Calculated properties

## SrNi3O6 [P2/m]
r²SCAN results
volume: 12.3 Å^3/atom